Simulation summary

Mg5In6Al (Immm) was studied in GGA-PBEsol, where its average volume per atom equals 22.2 Å^3/atom.
Within r²SCAN, La2IrPd (P4/mmm) is found to have an average volume per atom of 23.9 Å^3/atom.